Calculated properties

| crystal | functional | remark | adsorption energy from the free atom, once it has entered or rearranged the surface [eV] |
|---|---|---|---|
| isolated Ru adatom on Ir(111) covered with 0.25 ML of Cl | DFT-PBEsol | the same calculation in r2SCAN+rVV10 missed its lab check on metal adatoms; the added element's arrangement is assumed; one such structure, met by chance | -6.804 |